Simulation summary

- Be2 Mg1 P2 in #164: SCAN net spin moment 0.0 μB/atom
- Co1 Ni9 Th2 in #71: r2SCAN bulk elastic modulus 171 GPa